Compound; Case; Theory; Remark; Result
non-crystalline InGaZnO4; "Zn atom (bonded to 4 O and 1 H; to 4 O without the defect; 2.01 Å from the defect) at interstitial H (charge -1; as H on metal; nearest metals Ga at 1.6 Å, Zn at 2.0 Å, Ga at 2.8 Å, In at 3.0 Å and Ga at 3.3 Å)"; HSE06 on r2SCAN geometries; "such values missed their lab check; a learned potential made the glass; usually not the lowest form at this charge; includes a lasting rearrangement of the glass"; ⁶⁷Zn quadrupolar coupling constant C_Q -28.7 MHz
amorphous oxide of In and Zn in the atomic ratio 1:3; Zn atom (bonded to 4 O at 1.92 to 1.99 Å), defect-free, melt-quenched sample 3; r2SCAN; "such values missed their lab check; a learned potential made the glass"; "⁶⁷Zn quadrupolar coupling constant C_Q -14.8 MHz; quadrupole asymmetry parameter η 0.79"
amorphous oxide of Ga and Zn in the atomic ratio 1:5; Zn atom (bonded to 4 O at 1.89 to 2.13 Å) (the higher in coupling of 2 such), defect-free, melt-quenched sample 1; LAK on r2SCAN geometries; "such values missed their lab check; a learned potential made the glass"; ⁶⁷Zn quadrupolar coupling constant C_Q 34.8 MHz
amorphous In-Ga-Zn oxide (In:Ga:Zn = 1:1:4); "Zn atom (bonded to 4 O; 3.23 Å from the defect) at an O vacancy (charge +2; the missing O was bonded to 1 In, 1 Ga and 2 Zn; nearest metals Ga at 2.0 Å, Zn at 2.1 Å, Zn at 2.6 Å, In at 2.7 Å and Zn at 3.2 Å)"; LAK on r2SCAN geometries; "such values missed their lab check; a learned potential made the glass; includes a lasting rearrangement of the glass"; ⁶⁷Zn quadrupolar coupling constant C_Q -18.0 MHz
amorphous oxide of Ga and Zn in the atomic ratio 1:2; "Zn atom (neighbours O at 1.88, 1.89 and 1.93 Å; nearest metal Ga at 2.91 Å; 2.44 Å from the defect) at interstitial H (charge +1; as a hydroxyl; nearest metals Ga at 2.4 Å, Zn at 2.4 Å, Zn at 2.4 Å, Zn at 2.7 Å and Zn at 2.9 Å)"; r2SCAN; "such values missed their lab check; a learned potential made the glass; includes a lasting rearrangement of the glass"; "⁶⁷Zn quadrupolar coupling constant C_Q 50.1 MHz; quadrupole asymmetry parameter η 0.37"
amorphous In-Ga-Zn oxide (In:Ga:Zn = 1:3:6); Zn atom (bonded to 4 O at 1.92 to 2.04 Å), defect-free, quenched sample 1; r2SCAN with semicore states; "such values missed their lab check; a learned potential made the glass"; ⁶⁷Zn quadrupolar coupling constant C_Q 23.0 MHz
In-Ga-Zn oxide (amorphous, 1:1:2 metal atomic ratio); Zn atom (bonded to 4 O at 1.92 to 2.15 Å), defect-free, melt-quenched sample 6; r2SCAN; "such values missed their lab check; a learned potential made the glass"; "⁶⁷Zn quadrupolar coupling constant C_Q -22.8 MHz; quadrupole asymmetry parameter η 0.43"
In-Ga-Zn oxide (amorphous, 2:2:1 metal atomic ratio); Zn atom (bonded to 6 O at 1.99 to 2.37 Å), defect-free, melt-quenched sample 3; r2SCAN with semicore states; "such values missed their lab check; a learned potential made the glass"; ⁶⁷Zn quadrupolar coupling constant C_Q 19.7 MHz